Simulation summary

ωB97X-D3(BJ) gives the reactant complex (RC) of the protolysis Al(CH$_3$)$_2$Cl(g) + CH$_3$OH(g) → Al(CH$_3$O)(CH$_3$)$_2$(g) + HCl(g) (multiplicity: singlet) a Al-Cl distance (bond that the reaction breaks) of 2.16 Å, a Al-Cl Mayer bond order (bond that the reaction breaks) of 1.03, a H-O distance (bond that the reaction breaks) of 0.97 Å, a H-O Mayer bond order (bond that the reaction breaks) of 0.93, a Al-O distance (bond that the reaction forms) of 1.99 Å and a Al-O Mayer bond order (bond that the reaction forms) of 0.47.

DFT (r2SCAN) predicts that an O atom (bonded to 1 In, 1 Ga and 1 Zn; 2.50 Å from the defect) at interstitial H (charge -1; as H on metal; nearest metals Ga at 1.7 Å, In at 2.3 Å, Ga at 2.5 Å, Ga at 2.6 Å and Zn at 3.1 Å) in amorphous InGaZnO$_4$ generated with a cooling rate of 270 K/ps (remark: not checked against measurements; a learned potential made the glass; usually not the lowest form at this charge; without the cell's charged background, about 0.2 eV higher per unit of positive charge; with the core hole its sign may differ) has an initial-state O 1s binding-energy shift (relative to its element's mean in the defect-free film) of 0.18 eV and an initial-state O 1s binding-energy shift (relative to the same atom without the defect) of -0.18 eV.

r2SCAN + T-matrix and Boltzmann transport gives a substitutional platinum impurity at the silicon site in beta-Si$_3$N$_4$ (charge state -4, off-center Pt, free-carrier scattering neglected, defect concentration 1×10²⁰ cm⁻³) (remark: this method missed its lab check on dopants that give free carriers; this method makes the pure crystal's conductivity far too high) a mean phonon-defect scattering rate from the mass change alone (2 THz) of 7.8 ns⁻¹, a mean phonon-defect scattering rate from the mass change alone (3 THz) of 110 ns⁻¹, a mean phonon-defect scattering rate from the mass change alone (4 THz) of 440 ns⁻¹, a mean phonon-defect scattering rate from the mass change alone (6 THz) of 140 ns⁻¹, a mean phonon-defect scattering rate from the mass change alone (8 THz) of 83 ns⁻¹ and a mean phonon-defect scattering rate from the mass change alone (12 THz) of 71 ns⁻¹.

rev-vdW-DF2 predicts that the bond scission of adsorbed BH$_2$Cl that gives BHCl* and H* on molybdenum (110) (remark: this method missed its lab check) has an activation barrier from the adsorbed reactant of 0.51 eV and an energy of the transition state relative to the gas-phase reactant of -2.22 eV.

HSE06-D3(BJ)//r2SCAN+rVV10 with a ωB97M-V cluster correction predicts that the etch step (*O)3Sn(OH) + HF(g) + H2O(g) → (*O)3SnF + H2O(g) + H2O(g) (HF replacing OH, with H2O as the proton's relay; Sn in place of the reacting Si atom) on α-cristobalite SiO$_2$ cut along the (101) plane and hydroxylated to 4.9 Q³ Si–OH groups per nm² (simulation box with 1.63 nm² in-plane area) (remark: r2SCAN+rVV10 missed its lab check on barriers; a barrierless path may exist; a higher saddle may lie on the way; the saddle covers only a later part of the step; the saddle covers only part of the step) has a reverse barrier (from the adsorbed products) of 0.11 eV.

r2SCAN+rVV10 predicts that initially bare Cu(100), after adsorbing 11.8 O per nm² (1.01 nm² cell) (remark: a rebuilt layer, which a real surface needn't reach) has a mean Bader charge (added O bonded to 4 Cu) of -1.11 e and a mean O-Cu bond length (added O bonded to 4 Cu) of 1.901 Å.

PBEsol ΔSCF on r2SCAN geometries gives an O atom (bonded to 2 Al at 1.72 to 1.74 Å with an angle of 123°; 4.3 Å into the amorphous Al2O3 from the electrode's outer plane) in a stack of TaN(001)/a-Al$_2$O$_3$/TaN(001) (+4.8 O/nm²) (remark: atoms' shifts narrowly missed their lab check; one small model of the interface; the stack has a lower, rebuilt form; the oxide's binding energies are probably too high) a core-level O 1s binding energy (from the Fermi level, calibrated to one measured line) of 530.93 eV.

detailed balance with unit sticking on optB88-vdW//rev-vdW-DF2 predicts that Ru(C6H6)(chd) adsorbed on Ru/Si-terminated CsCl-type RuSi(110) (chd: 1,3-cyclohexadiene) (remark: the same calculation in rev-vdW-DF2 missed its lab check on binding energies) has a log10 of the desorption rate constant in s⁻¹ (200 °C) of 8.3, a log10 of the desorption rate constant in s⁻¹ (300 °C) of 9.9 and a log10 of the desorption rate constant in s⁻¹ (400 °C) of 11.0.

rev-vdW-DF2 gives the decomposition of HCOOH* to CHOH* + O* on the (0001) surface of ruthenium precovered with ethylbenzene at 1.3 molecules per square nanometer (1.59 nm² cell, PhEt: ethylbenzene) (remark: not checked against measurements; an adsorbed state may be short-lived) a reaction energy (each species adsorbed separately) of -0.49 eV.

PBE0-D3(BJ)//ωB97X-D3(BJ) predicts that the gas-phase dissociative electron attachment e⁻ + GaMe2Ph → GaMePh + CH3⁻ (remark: not checked against measurements) has a thermochemical threshold energy at 0 K of 3.25 eV.

r2SCAN on HSE06 geometries predicts that a vacancy of Ge in rutile GeO2 (P42/mnm) (charge -2, spin 1, about Ci symmetry, nucleus: O with 2 Ge at 1.77 to 1.78 Å, 2.77 Å from the atom with the most spin, mean of 2 alike) (remark: the sign means little, as η is near 1) has a quadrupole coupling eQVzz/h of ¹⁷O of -6.51 MHz.

DD-r2SCAN gives P on N's site next to interstitial H in wurtzite GaN (P63mc) (in its lowest form at each charge) (remark: not checked against measurements) a transition level above valence band (+1/-1) of 2.87 eV, a pressure coefficient of the transition level's height above the valence band (+1/-1) of -6 meV/GPa and a pressure coefficient of the transition level's depth below the conduction band (+1/-1) of 44 meV/GPa.

binary-encounter-Bethe (BEB) theory on Hartree-Fock orbitals with an ωB97M-V threshold predicts that gaseous SnH3(NiPr2) (name: (diisopropylamido)trihydridotin) (remark: not checked against measurements) has an electron-impact ionization rate coefficient (Maxwellian electrons, kT = 2 eV) of 7.1e-16 m³/s, an electron-impact ionization rate coefficient (Maxwellian electrons, kT = 3 eV) of 4.9e-15 m³/s, an electron-impact ionization rate coefficient (Maxwellian electrons, kT = 5 eV) of 3e-14 m³/s and an electron-impact ionization rate coefficient (Maxwellian electrons, kT = 10 eV) of 1.6e-13 m³/s.

RPBE on r2SCAN+rVV10 geometries gives Hf on free-standing graphene with a quadruple vacancy formed by removing one C and its three nearest neighbours (remark: not checked against measurements; leaving the opening costs more) a barrier to pass through the sheet from where it lands of 0.22 eV.

r2SCAN-D4//ωB97X-D3(BJ) gives the formation of the Zr(OH)$_3$⁺/OH⁻ ion pair in electron collisions with free Zr(OH)$_4$ molecules (remark: not checked against measurements) a thermochemical threshold energy at 0 K of 9.96 eV.

r2SCAN+rVV10 gives wurtzite ZnO with La on 4.17% of the cation sites and compensating vacancies on 2.08% of the cation sites (stress-free, one quasi-random Zn45La2O48 cell) (remark: not checked against measurements) a longitudinal sound speed along c at open circuit of 6.08 km/s.

HSE06 ΔSCF on r2SCAN+rVV10 geometries predicts that a surface Si atom (bonded to 3 Si, and to F of the adsorbate; 0.3 Å below the adsorbate-free surface's top heavy atom; one of 3 alike) beside reacted SF6 (split into F3S (on Si) and 3 × F (on Si)) on bare Si(100) p(2×2) surface with tilted dimers (adsorbate coverage of 0.85 per nm²) (remark: its lab check passed, but had no case like this; other products may be lower) has a core-level Si 2p3/2 binding energy (from the vacuum level of the adsorbate-free surface, calibrated to one measured line) of 105.51 eV and a core-level Si 2p3/2 binding-energy shift (relative to the substrate's own line) of 1.22 eV.

rev-vdW-DF2 with HSE06 band edges gives a substitutional niobium impurity at the gallium site in alpha-Ga$_2$O$_3$ (chemical potentials referenced to the elemental phases) (remark: not checked against measurements) a formation energy with Fermi level in mid gap of -2.97 eV and a most stable charge with Fermi level in mid gap of 2 e.

DFT (r2SCAN) gives the Cl-decorated interface (7 Cl/nm²) between two C40 VSi$_2$(0001) crystals (stack order bottom → top, close-packed rows ∥) (remark: this method missed its lab check; an idealized interface) a work of separation (at the weakest cut) of 0.48 J/m².

vdW-DF2 gives adsorbed HfCl$_4$ on bare Ir(111) (undissociated, 0.98 molecules/nm²) a shortest bond from adsorbate Hf to surface Ir of 2.62 Å.

transition-state theory on optB88-vdW//r2SCAN+rVV10 gives the reaction MoCl5 → MoCl4* + Cl* at a full inhibitor layer of butylphosphonic acid (bound by BuPO3H2 + OH* → PC4H10O3* + H2O; 3.4 per nm²) on a-TiO$_2$ with a surface OH coverage of 4.1 per nm² (in-plane cell area 1.46 nm², pressure of the gas 10 Pa) (remark: not checked against measurements; a higher saddle may lie on the way; a product has no bond to the surface, and might desorb; a surface atom is drawn up, over an unknown barrier; an unconfirmed saddle; one patch of a glass that a learned potential made; the product can fall back, so it assumes a further step that takes 1 s; with estimated vibrations) a log10 of the net rate per site in s⁻¹, ignoring competing reactions (250 °C) of -7.5, a log10 of the net rate per site in s⁻¹, ignoring competing reactions (400 °C) of -6.8 and a log10 of the net rate per site in s⁻¹, ignoring competing reactions (550 °C) of -8.0.

hybrid DFT (HSE06) gives an O atom (bonded to 3 Al at 1.78 to 1.84 Å; 2.4 Å from the defect's centre; 5.3 Å into the amorphous Al2O3 from the interface) at an O vacancy (charge 0; 5.1 Å into the amorphous Al2O3 from the interface) in a stack of amorphous Al2O3 on amorphous InGaZnO4 (remark: one small model of the interface) an intrinsic-atomic-orbital (IAO) charge of O (ground state) of -0.88 e.

ωB97M-V//ωB97X-D3(BJ) predicts that gaseous Zn(Me-amd) (name: (N,N'-dimethylacetamidinato)zinc) (remark: not checked against measurements) has a vertical ionization energy of 6.78 eV, an adiabatic ionization energy of 6.53 eV, a vertical electron affinity of 0.57 eV, an adiabatic electron affinity (the anion is rearranged) of 1.37 eV and an anion vertical detachment energy (the anion is rearranged) of 2.46 eV.

r2SCAN+rVV10 gives hydroxylated bixbyite In2O3(111), with 3.4 bridging OH per nm², after adsorbing 2.3 HF per nm² (1.78 nm² cell) (remark: a rebuilt layer, which a real surface needn't reach) a shift of the vacuum level from the unmodified surface (against the potential deep in the slab) of 1.16 eV.